Simulation summary

calcite-type nitrate of soda, Si substitutional on N, 25% Si doping; GGA-PBEsol; calculated largest energy gap near the Fermi level: 2.543 eV; calculated electronic gap between occupied and empty levels: 0.000 eV
ordered In0.5Al0.5P0.5As0.5 [P3m1], Se substitutional on As, 11.1% Se-doped, at a (0001) biaxial strain of +1% (ordered structure's axes); GGA-PBE; calculated largest energy gap near the Fermi level: 1.122 eV; calculated electronic gap between occupied and empty levels: 0.000 eV